First-principles data

Task: estimate the r²SCAN+rVV10 result for an In3BiTe(1 0 2) slab [P2_1/m, #11].
Answer: work function φ 4.21 eV

Q: What does r²SCAN give for a Ti2TaMnCo4(1 1 2) slab [P4/mmm, #123]?
A: The work function φ is 4.40 eV.

Q: What does r²SCAN give for a Ca3RuO(1 1 0) slab [Pm-3m, #221]?
A: The work function φ is 2.47 eV.

Task: estimate the r²SCAN result for a Mg6Cd4Ti8O9(0001) slab [P-3m1, #164].
Answer: work function φ 4.20 eV

Task: estimate the r²SCAN result for the (001) surface of CoCu4Ge [P21/m].
Answer: work function φ 4.49 eV

Q: What does r²SCAN give for a CsSr2Au3(0 1 0) slab [Cmcm, #63]?
A: The work function φ is 1.48 eV.

Task: estimate the r²SCAN result for a Pt3Si(0 3 1) slab [Pnma, #62].
Answer: work function φ 5.31 eV

Q: What does r²SCAN give for a Zr3In2N2(0001) slab [R-3m, #166]?
A: The work function φ is 3.99 eV.

Q: What does r²SCAN give for the (10-14) surface of LuScAs2 [R-3m]?
A: The work function φ is 4.23 eV.

Task: estimate the r²SCAN result for the (102) surface of AgCu2Se2 [P-421m].
Answer: work function φ 5.38 eV

Q: What does r²SCAN give for an YNi4Si(1 3 0) slab [Cmmm, #65] (non-spin-polarized)?
A: The work function φ is 4.25 eV.

Q: What does r²SCAN give for the (10-11) surface of Ac2B15 [R-3m]?
A: The work function φ is 3.97 eV.

Task: estimate the r²SCAN result for a Fe2Rh3Zn(10-13) slab [P-3m1, #164].
Answer: work function φ 4.58 eV

Q: What does r²SCAN give for a KPt5(30-31) slab [P6/mmm, #191]?
A: The work function φ is 4.48 eV.

Q: What does r²SCAN give for a RbHf2S4(2 0 1) slab [P2_1/m, #11]?
A: The work function φ is 3.28 eV.

Q: What does r²SCAN give for a MgVRuIr(1 1 0) slab [F-43m, #216]?
A: The work function φ is 4.41 eV.

Q: What does r²SCAN give for the (110) surface of Mo2ZnSi2 [P4/mbm]?
A: The work function φ is 4.23 eV.

Task: estimate the r²SCAN result for a Li4SrMg4(1 0 0) slab [I4/mmm, #139].
Answer: work function φ 2.66 eV

Q: What does r²SCAN give for a Ta3Re4Al(3 1 4) slab [I4/mmm, #139]?
A: The work function φ is 4.37 eV.

Task: estimate the r²SCAN result for a V3Mn5Si16(3 3 -2) slab [C2/m, #12].
Answer: work function φ 4.39 eV

Q: What does r²SCAN give for an Al5Mo7N14(1 1 0) slab [C222_1, #20]?
A: The work function φ is 4.05 eV.

Q: What does r²SCAN give for the (001) surface of CuAl [P2/m]?
A: The work function φ is 4.55 eV.

Task: estimate the r²SCAN result for a HfTi4N5(10-17) slab [R-3m, #166].
Answer: work function φ 3.37 eV

Q: What does r²SCAN give for a Co5Ni2(4 2 1) slab [C2/m, #12]?
A: The work function φ is 4.42 eV.